First-principles data

SOGGA run on Zr4ZnCdS (P-1) (remark: doubtful: it includes the strain energy of another functional's geometry) finished: enthalpy of formation = -0.58 eV atom⁻¹
DFT (PBEsol) run on In₂Al₄As₅Sb (P3m1) finished: K0 = 63 GPa
DFT (PBEsol) run on Cs₄RbAuO₂Se (P4/mmm) finished: elastic tensor component C33 = 54.96 GPa, elastic tensor component C44 = 5.59 GPa, ν (Hill average) = 0.326, aggregate compressional wave velocity VP = 2.637 km/s, isotropic aggregate VS = 1.341 km/s, Debye temperature from elastic constants = 136.3 K
TM run on LaCoIn₅ (P4/mmm), +2.25% shear deformation between [100] and [001] finished: near-Fermi-level density of states (DOS, window half-width ≈ 0.2 eV) = 0.395 states/eV per atom
DFT (PBEsol) run on Cu₂AgSb (P4/mmm) finished: K0 = 118 GPa
OFR2 run on Ba3Ni2O6 (I4/mmm) (remark: doubtful: the average over energy may be far from the value at the Fermi level itself, and can even change the other way) finished: near-Fermi-level density of states (DOS, window half-width ≈ 0.4 eV) = 0.550 states/eV per atom
MACE-MPA-0 (machine-learned potential) run on CrIn (P4/nmm) (remark: not the ground state) finished: elastic tensor component C11 = 120.9 GPa, elastic tensor component C12 = 34.25 GPa, elastic tensor component C13 = 32.26 GPa, elastic tensor component C33 = 63.59 GPa, elastic tensor component C44 = -67.71 GPa
DFT (PBEsol) run on Ag₂GeS₃ (Cmc2₁), ε_biax = +2.4% in the (100) plane finished: total energy per atom referenced to zero strain = 6.137 meV per atom, ⟨σ∥⟩ (tension positive) = 1.954 GPa
DFT (PBEsol) run on Hf₃Zr₃NiSb₂ (P6̄2m) finished: near-Fermi-level density of states (DOS, window half-width ≈ 0.2 eV) = 0.672 states/eV per atom
DFT (PBEsol) run on Ta₃Ni (Pm3̄n) finished: mean atomic volume = 16.0 Å³/atom
r2SCAN+rVV10 run on Fe₃Pt₁₂Cu (P4/mmm) (remark: not the ground state) finished: enthalpy of formation = -0.25 eV atom⁻¹
DFT (LDA) run on B11 TiAu (P4/nmm), +1.6% uniaxial deformation along [001] finished: near-Fermi-level density of states (DOS, window half-width ≈ 0.2 eV) = 0.494 states/eV per atom, ⟨vF⟩ = 4.152 10⁵ m/s, total energy per atom referenced to zero strain = 1.328 meV per atom, uniaxial stress (tension positive) = 1.807 GPa
DFT (r2SCAN) run on ordered KTa₀.₂₅Nb₀.₇₅N₂ (P4̄) finished: enthalpy of formation = -1.07 eV atom⁻¹
DFT (r2SCAN) run on Cu₆GaSb (Pmm2), pressurized to 10 GPa finished: near-Fermi-level density of states (DOS, window half-width ≈ 0.2 eV) = 0.246 states/eV per atom
LAK run on CoCu₃Al₈ (C222) (remark: doubtful) finished: near-Fermi-level density of states (DOS, window half-width ≈ 0.4 eV) = 0.346 states/eV per atom
hybrid DFT (HSE06) run on CdMn3Se2Te2 (R3m), on the lattice of CdZn3Se2Te2 finished: largest local magnetic moment (spin contribution) = 4.601 μ_B